| compound | symmetry | system | method | remark | result |
|---|---|---|---|---|---|
| Ru3PuB2 | P6/mmm, #191 | (0001) facet, PuB2-terminated, with 3 Ru beneath | DFT (r2SCAN) | - | WF 2.6 eV |
| C13H14Cl2N2Zn | P21/m | (001) surface, ending in Cl over 2 H | r2SCAN+rVV10 | - | filled surface-state level above E_v 0.35 eV; isotropic surface stress f (tensile positive) 0.0 N/m |
| Ruddlesden-Popper Sr2TiO4 | I4/mmm | Nb on Ti's site | hybrid DFT (HSE06) | - | E(1+/0) - E_VBM 3.52 eV; E_CBM - E(1+/0) 0.00 eV |
| zinc-blende ZnSe | F-43m | Se on Zn's site | r2SCAN with HSE06 band edges | - | E(2+/1+) - E_VBM 0.20 eV; E_CBM - E(2+/1+) 2.21 eV; E(1+/0) - E_VBM 0.67 eV; E_CBM - E(1+/0) 1.74 eV; E(0/1−) - E_VBM 1.79 eV; E_CBM - E(0/1−) 0.62 eV |
| VGaO3 | C2/c, #15 | disordered solid solution | r2SCAN+U | - | mean separation between nearest-neighbor vanadium and oxygen atoms 2.03 angstrom; mean separation between nearest-neighbor gallium and oxygen atoms 2.01 angstrom |
| rhombohedral nickel carbide | - | (0001) facet, terminated by a half layer of C, with 3 Ni beneath | DFT (r2SCAN) | - | surface energy per unit area 2.4 J/m^2 |
| barium dititanate | Pnma, #62 | V_O, direct coordinates 0.27 0.25 0.72, Wyckoff symbol 4c | r2SCAN with HSE06 band edges | further charges may be stable | PL FWHM (300 K, hole capture, initial charge +1) 0.61 eV |
| tau-boride Al3Co20B6 | - | V_Al (q = 0), lattice site 4a (0 0 0), μ_Al at the Al-rich limit | DFT (r2SCAN) | - | defect formation energy (no ionic relaxation) 2.13 eV; Δμ_tot 3 μB |
| Ir3LaGe2 | P6/mmm, #191 | (11-21) facet, Ir-terminated, with LaIr2Ge2 beneath | DFT (r2SCAN) | - | WF 4.4 eV |
| 2H-tungsten disulfide | P6_3/mmc, #194 | V_W–Ta_W complex | hybrid DFT (HSE06) | - | pair binding energy ((Ta_W-V_W) (q = -1) formed from Ta_W (q = -1) + V_W (q = 0), isolated defects minus complex) 0.30 eV; pair binding energy ((Ta_W-V_W) (q = -2) formed from Ta_W (q = -1) + V_W (q = -1), isolated defects minus complex) -0.14 eV |
| beta-gallium(III) oxide | - | H_i–Mg_Ga complex | PBE0 | - | E(1+/0) - E_VBM 0.88 eV |
| LiGeBO4 | I-4, #82 | N_O | DD-RSH-CAM | further charges may be stable | E(0/1−) - E_VBM 5.45 eV; E_CBM - E(0/1−) 3.81 eV |
| α-quartz silica | - | Mg_Si–Hf_Si complex | hybrid DFT (HSE06) | shallow levels aren't counted | lowest stable charge state q_min -2 e |
| monoclinic silicon pyrophosphate | - | (001) facet, O-terminated, with O beneath, from the bulk band edges | hybrid DFT (HSE06) | - | ionization potential (IP) 11.6 eV |
| Ca0.125Sr0.875V4O9 | P4/n | random alloy | r2SCAN+U | - | energy of mixing 0.8 meV/atom; alloy interaction parameter 0.107 eV per shared site; total spin moment per atom 0.00 μ_B/atom; density 3.88 g/cc; unit-cell volume increase over the Vegard value -0.4 % |
| cubic perovskite strontium chromite | - | - | DFT (r2SCAN) | - | formation enthalpy -2.7 eV/atom |
| monoclinic hafnia | - | La_Hf–Al_Hf complex | hybrid DFT (HSE06) | the host may rearrange around Al_Hf–La_Hf(+1); a lower state of Al_Hf–La_Hf(+1) may be missing; the host may rearrange around Al_Hf(+1); the host may rearrange around La_Hf(+2) | pair binding energy (Fermi level at the host's own trapped hole's level, isolated defects minus complex) 1.56 eV |
| zinc-blende InP | F-43m | S on P's site next to Si on In's site | DFT (r2SCAN) | - | E(2+/1+) - E_VBM 1.04 eV |
| ordered Mg0.8Cd0.2S | I-4m2, #119 | H_i | hybrid DFT (HSE06) | - | E(1+/1−) - E_VBM 2.34 eV; E_CBM - E(1+/1−) 1.40 eV |
| barium hexafluorohafnate | Cmme, #67 | F_i | r2SCAN with HSE06 band edges | - | E(1+/0) - E_VBM 1.22 eV; E_CBM - E(1+/0) 8.31 eV; E(0/1−) - E_VBM 2.43 eV; E_CBM - E(0/1−) 7.09 eV |
| Sr4SbAsO | I4mm, #107 | H_i, defect formation energy minimized over growth conditions | r2SCAN+rVV10 with HSE06 band edges | - | formation energy with the Fermi level at midgap 1.15 eV |
| Hf7TiO16 | P1 | Al on Hf's site, site 1a at 0.01 0.52 0.06, in the growth that favours it most | r2SCAN with HSE06 band edges | further charges may be stable | charge-state +1 formation energy (E_F at the VB maximum) 1.32 eV; charge-state 0 formation energy (E_F at the VB maximum) 2.35 eV; charge-state -1 formation energy (E_F at the VB maximum) 3.29 eV |
| thorium oxyselenide | P4/nmm, #129 | N_Se | r2SCAN with HSE06 band edges | - | PL FWHM (300 K, electron capture, initial charge 0) 0.48 eV |
| Ag3CrF7 | Cm | - | r2SCAN+U | - | calculated E_g 0.0 eV |